When TlCdFBr$_2$ (P2$_1$/m) (+0.5% biaxial strain in the (001) plane) is calculated with hybrid DFT (HSE06), the calculated energy gap is 4.20 eV.

When Sc$_3$CoAu$_2$ (P4/mmm) is calculated with PBEsol+DMFT, the calculated energy gap is 0.00 eV.

When TiAu$_5$ (Cmmm) (at 10 GPa) is calculated with DFT-PBEsol, the calculated energy gap is 0.00 eV.

When Cu$_2$MgSiS$_2$Te$_2$ (Fmm2) is calculated with hybrid DFT (HSE06), the calculated energy gap is 1.45 eV.

When Cu$_2$CdSnTeS$_3$ (Cm) is calculated with DFT-PBEsol, the calculated energy gap is 0.00 eV.

When CaCuO2 (P4/mmm) (+3% biaxial strain in the (100) plane) is calculated with DFT (r2SCAN), the calculated energy gap is 0.00 eV. Measurements on unstrained CaCuO2 (P4/mmm) find a band gap of 1.5 eV.

When ThCdNAs (R$\bar{3}$m) is calculated with HISS, the calculated energy gap is 1.42 eV.

When L21 MnCo$_2$Ti (on the lattice of MnCo2Sn) is calculated with PBEsol+SOC, the calculated energy gap is 0.00 eV.

When Y$_8$Si$_5$C (I$\bar{4}$) (+1.2% biaxial strain in the (001) plane) is calculated with hybrid DFT (HSE06), the calculated energy gap is 0.00 eV.

When TiRhAg (C2/c) is calculated with hybrid DFT (HSE06), the calculated energy gap is 0.00 eV.

We ran hybrid DFT (HSE06) on Zr$_2$AuAg (P4mm) and found that its calculated energy gap is 0.00 eV.

When In$_6$P$_3$BiSb$_2$ (P3m1) is calculated with DFT (LDA), the calculated energy gap is 0.00 eV.

When Hf$_2$Pb (Cmcm) is calculated with optB86b-vdW, the calculated energy gap is 0.00 eV.

We ran DFT (r2SCAN) on Mg$_4$ClF$_7$ (Pm) and found that its calculated energy gap is 5.14 eV.

We ran mBJ on KRb2Nb3O9 (P3m1) and found that its calculated energy gap is 3.24 eV.

We ran hybrid DFT (HSE06) on Pb$_7$SnS$_8$ (P4/mmm) and found that its calculated energy gap is 0.39 eV.

When InAl$_3$P$_2$As$_2$ (Cmm2) is calculated with hybrid DFT (HSE06), the calculated energy gap is 1.99 eV.

We ran rSCAN on Hf$_2$IrNi$_3$ (R$\bar{3}$m) and found that its calculated energy gap is 0.00 eV.

We ran hybrid DFT (HSE06) on TaRuCoMg (F$\bar{4}$3m) (on the lattice of TaRuCoZn) and found that its calculated energy gap is 0.00 eV.

When PdGaIn$_4$ (P4/mmm) is calculated with hybrid DFT (HSE06), the calculated energy gap is 0.00 eV.

We ran LC-ωPBE on Ag$_3$TiF$_7$ (Cm) (on the lattice of Ag3HfF7) and found that its calculated energy gap is 9.83 eV.

We ran RS-DDH+SOC on ordered Ga$_{0.5}$Al$_{0.5}$N (R3m) (+1% biaxial strain in the (10-10) plane) and found that its calculated energy gap is 4.08 eV.

When Sc2GaN3 (P3m1) (on the lattice of In2GaN3) is calculated with HISS, the calculated energy gap is 3.96 eV.

We ran DFT-PBEsol on In2Al4P3Sb3 (P3m1) (-2% biaxial strain in the (11-20) plane) and found that its calculated energy gap is 0.00 eV.

When Ca2CdO3 (P-3m1) is calculated with DFT (LDA), the calculated energy gap is 2.30 eV.

We ran DFT (r2SCAN) on Cd$_2$Zn$_4$SOTe$_4$ (C2) and found that its calculated energy gap is 0.54 eV.

We ran vdW-DF-C09 on Cs$_2$PdTe$_2$ (Immm) and found that its calculated energy gap is 0.65 eV.

When Hg$_2$MnZnS$_2$Se$_2$ (Cm) is calculated with DFT-PBEsol (remark: not the ground state), the calculated energy gap is 0.00 eV.

We ran hybrid DFT (HSE06) on alpha-titanium aluminum carbide 312 and found that its calculated energy gap is 0.00 eV. When it is measured, the band gap is 0 eV (MAX phase, a metal, no gap).

We ran hybrid DFT (HSE06) on MgPb$_4$Se$_2$S$_3$ (Imm2) and found that its calculated energy gap is 0.85 eV.

We ran DD-RSH-CAM on Al$_6$P$_5$As (C222) (at 2 GPa) and found that its calculated energy gap is 2.20 eV.

When chalcopyrite zinc silicon nitride (+1% biaxial strain in the (110) plane) is calculated with DFT (r2SCAN), the calculated energy gap is 3.65 eV.